Computed values

Q: What does HSE06 ΔSCF on r2SCAN+rVV10 geometries give for a Sn atom (in C6H18N3Sn; bonded to 3 N, and to 3 O of the surface) of the adsorbed product of the step O-H* + Sn(NMe2)4 → O-Sn(NMe2)3* + HNMe2 on hydroxylated (-111) surface of monoclinic HfO2 (2.3 terminal OH/nm², 2.3 bridging OH/nm², 2.3 H2O/nm²) (adsorbate coverage of 0.76 per nm²) (remark: its lab check passed, but had no case like this; its calibration, in a metal, may not carry over; the product may have lower forms)?
A: The binding energy Eb of the tin 3d5/2 level with respect to the vacuum level of the surface without adsorbates (calibrated to one measured line) is 491.21 eV.